* K2ZrCl2I4 in C2/m, No. 12: HLE16 (remark: doubtful) conduction-band effective mass 2.36 mₑ